DFT results

When gaseous Mo(PMe3)⁻ (in loosely held pieces, anion of: (trimethylphosphine)molybdenum) is calculated with ωB97M-V//ωB97X-D3(BJ), the ground-state spin multiplicity is 6.
We ran r2SCAN ΔSCF on r2SCAN+rVV10 geometries on a C atom (in CO; bonded to O, and to Si of the surface) of reacted Mo(CO)6 (split into C5MoO5 (on Ge and Si) and CO (on Si)) on uncovered (100) face of Si0.5Ge0.5, reconstructed into asymmetric dimers with primitive (2×2) periodicity (coverage 0.82 per nm²) (remark: not checked against measurements; one random arrangement of the alloy; other products may be lower; less sure, as electrons probably drifted into a level that the hole pulls down) and found that its core-level C 1s binding-energy shift (relative to C bonded to O and Mo in gaseous hexacarbonylmolybdenum) is -1.81 eV and its final-state (screening) part of the C 1s shift (relative to C bonded to O and Mo in gaseous hexacarbonylmolybdenum) is -2.88 eV.
When Si2H6 adsorbed on Si-terminated tetragonal MoSi2(112) precovered with 3.6 (Cp) per nm² (1.65 nm² cell) is calculated with rev-vdW-DF2 (remark: the search may have missed a lower arrangement of the layer), the net Bader charge on the adsorbate is 0.00 e, the work function change on adsorption is 0.02 eV and the highest harmonic wavenumber of the adsorbate is 2173 cm-1.
We ran HSE06 ΔSCF on r2SCAN+rVV10 geometries on an F atom (bonded to S; F-S 1.54 Å) of intact adsorbed SF4 on bare α-Al2O3(0001) (coverage 0.73 per nm²) (remark: not checked against measurements; partly dissociated, with a bond stretched by over 18%; at best metastable, as a reacted form is lower; less sure, as electrons probably drifted into a level that the hole pulls down) and found that its core-level F 1s binding-energy shift (relative to F bonded to S in gaseous SF4, 1.56 Å from its heavy neighbour) is -1.09 eV.
We ran HSE06 on r2SCAN geometries on an O atom (neighbours Ga at 1.84 Å (which has 4 O), Ga at 1.90 Å (4 O), In at 2.24 Å (4 O); 3.72 Å from the defect) at an O vacancy holding one H (charge 0; as H on metal; the missing O was bonded to 3 In and 1 Zn; nearest metals Zn at 1.8 Å, In at 1.9 Å, In at 2.3 Å, In at 2.3 Å and Ga at 3.5 Å) in amorphous InGaZnO4 (remark: a learned potential made the glass; it may ionize in a larger cell; this form is never the stable one in HSE06) and found that its net s spin on the atom (in its PAW sphere) is 0.007 electrons and its net p spin on the atom (in its PAW sphere) is 0.030 electrons.
When an O atom (bonded to 2 In and 1 Ga; 3.93 Å from the defect) at an O vacancy (charge +2; the missing O was bonded to 1 In and 2 Ga; nearest metals Ga at 1.8 Å, Ga at 2.3 Å, In at 2.5 Å, In at 3.1 Å and In at 3.4 Å) in a-InGaO (In:Ga = 1:1) is calculated with r²SCAN (remark: not checked against measurements; a learned potential made the glass; without the cell's charged background, about 0.2 eV higher per unit of positive charge; with the core hole its sign may differ), the initial-state O 1s binding-energy shift (relative to its element's mean in the defect-free film) is -0.02 eV and the initial-state O 1s binding-energy shift (relative to the same atom without the defect) is 0.13 eV.
We ran HSE on an As vacancy near the interface of pseudomorphic In0.5Al0.5As on In0.5Ga0.5As(001) (5.1 Å into the In0.5Al0.5As from interface 1, at a site bonded to 2 Al + 2 In) (remark: one site in one model) and found that its net spin moment (charge state -1) is 0.00 μB and its shortest distance across the vacancy, Al-In (charge state -1) is 2.93 Å.
We ran HSE on Si incorporated on the La sublattice (Si_{La}) in A-type La2O3 (net spin 1 μB at charge 0 and 0 μB at charge -1, in a metastable form at charge -1) (remark: one charge is never the lowest (negative U); depends on the cell's size; from an extrapolated curve; such values missed their lab check) and found that its relaxation energy (charge -1, from the geometry of charge 0) is 0.72 eV and its Huang Rhys factor (charge -1, from the geometry of charge 0) is 23.
When Co in No. 194 (in tension along [0001], other stresses relaxed) is calculated with GGA-PBEsol (remark: past the first instability in PBEsol), the strain energy (at 12.5% tensile strain) is 154.2 meV/atom, the strain energy (at 15% tensile strain) is 209.1 meV/atom, the strain energy (at 17.5% tensile strain) is 267.6 meV/atom, the strain energy (at 20% tensile strain) is 328.4 meV/atom, the strain energy (at 22.5% tensile strain) is 390.4 meV/atom and the strain energy (at 25% tensile strain) is 452.7 meV/atom.
We ran PBE0-D3(BJ) on r2SCAN+rVV10 geometries on the reaction Si-O + NH3 → Si-NH2 + H-O of one molecule with one Si-O bond in a-CaMgSi2O6 (at one 1.65 Å bond picked for a low product, with the attacked Si bonded to 4 O, and the leaving O to 1 Si and 2 Mg at angles of 113° and 125° to the bond) (remark: not checked against measurements; a learned potential made the glass; other bonds change too; the search is unsure in glasses with a metal) and found that its energy of the molecule beside the bond before it reacts (relative to the free gas and the empty glass) is -0.14 eV.
When vanadium incorporated on the In sublattice in ordered In0.25Al0.75P in No. 215 (an ordered alloy) is calculated with DD-RSH-CAM (remark: less sure for a partly filled d or f shell; this method missed its lab check), the transition level above valence band (0/-1) is 1.85 eV and the transition level below conduction band (0/-1) is 0.70 eV.
We ran ωB97X-D3(BJ) (ωB97X-V for some structures) on the metathesis reaction MoBr4 + Al(CH3)3 → Mo(CH3)Br3 + Al(CH3)2Br in the gas phase and found that its transition-state entropy at 298 K and 1 bar (relative to the separated reactants, triplet path, step 2 of 2) is -192.3 J/(mol K) and its zero-point contribution to the transition-state enthalpy (relative to the separated reactants, triplet path, step 2 of 2) is 7.4 kJ/mol.